{"formula": "FeMn2Ru", "sg": "No. 123", "case": "(001) surface", "xc": "DFT (r2SCAN)", "E_surf [J/m^2]": 2.4}
{"formula": "AlCr2Ru3", "sg": "No. 164", "case": "(0001) surface", "xc": "DFT (PBEsol)", "E_surf [J/m^2]": 2.9}
{"formula": "Cd3S2Se", "sg": "No. 36", "case": "(110) surface", "xc": "r2SCAN+rVV10", "E_surf [J/m^2]": 0.5}
{"formula": "FeRu2B", "sg": "P63/mmc", "case": "(11-20) surface", "xc": "DFT (r2SCAN)", "E_surf [J/m^2]": 2.9}
{"formula": "cubic BAs", "sg": "F-43m", "case": "(211) surface", "xc": "DFT (r2SCAN)", "remark": "may be polar", "E_surf [J/m^2]": 1.9}
{"formula": "Ba2LaNO6Tc2", "sg": "No. 139", "case": "(001) surface", "xc": "DFT (r2SCAN)", "E_surf [J/m^2]": 0.5}
{"formula": "C3MnTa4", "sg": "No. 194", "case": "(10-12) surface", "xc": "DFT (r2SCAN)", "E_surf [J/m^2]": 2.6}
{"formula": "In3Pt2Sc3", "sg": "No. 189", "case": "(30-31) surface", "xc": "DFT (r2SCAN)", "E_surf [J/m^2]": 1.4}
{"formula": "Fe3BO6", "sg": "Pnma", "case": "(121) surface", "xc": "r2SCAN+U", "E_surf [J/m^2]": 1.3}
{"formula": "Fe4NbW", "sg": "No. 186", "case": "(20-21) surface", "xc": "DFT (r2SCAN)", "E_surf [J/m^2]": 2.8}
{"formula": "BiHg3ISe4", "sg": "No. 186", "case": "(11-20) surface", "xc": "DFT (r2SCAN)", "E_surf [J/m^2]": 0.3}
{"formula": "SrCO3", "sg": "P62", "case": "(10-12) surface", "xc": "DFT (r2SCAN)", "remark": "perhaps lowered by a distortion", "E_surf [J/m^2]": 0.2}
{"formula": "CdCs2Ge4", "sg": "No. 216", "case": "(111) surface", "xc": "DFT (r2SCAN)", "remark": "may be polar", "E_surf [J/m^2]": 0.3}
{"formula": "VCo3Pd2", "sg": "C2/m", "case": "(010) surface", "xc": "DFT (PBEsol)", "E_surf [J/m^2]": 2.1}
{"formula": "LiAg2Cl3", "sg": "P-3m1", "case": "(01-13) surface", "xc": "DFT (r2SCAN)", "E_surf [J/m^2]": 0.2}
{"formula": "KLaO6Tc2", "sg": "No. 31", "case": "(010) surface", "xc": "DFT (r2SCAN)", "E_surf [J/m^2]": 1.4}
{"formula": "Cs7SbSe12Sn7", "sg": "No. 146", "case": "(2-1-13) surface", "xc": "r2SCAN+rVV10", "remark": "perhaps lowered by a distortion", "E_surf [J/m^2]": 0.2}
{"formula": "Cs2HgSn", "sg": "No. 120", "case": "(100) surface", "xc": "DFT (r2SCAN)", "E_surf [J/m^2]": 0.1}
{"formula": "monoclinic germanium oxide", "case": "(001) surface", "xc": "DFT (r2SCAN)", "E_surf [J/m^2]": 1.4}
{"formula": "H4HgK2Zn", "sg": "No. 121", "case": "(110) surface", "xc": "DFT (r2SCAN)", "remark": "perhaps lowered by a distortion", "E_surf [J/m^2]": 0.1}
{"formula": "scheelite-type yttrium vanadate", "case": "(001) surface", "xc": "DFT (r2SCAN)", "E_surf [J/m^2]": 0.8}
{"formula": "Co4Ge4MgMo3", "sg": "No. 215", "case": "(210) surface, spin-paired calculation", "xc": "r2SCAN+rVV10", "E_surf [J/m^2]": 2.8}
{"formula": "barium titanium trisulfide (BaTiS3)", "sg": "No. 9", "case": "(110) surface", "xc": "DFT (r2SCAN)", "E_surf [J/m^2]": 0.3}
{"formula": "AlFe3Ti2", "sg": "No. 194", "case": "(20-21) surface", "xc": "DFT (r2SCAN)", "E_surf [J/m^2]": 2.5}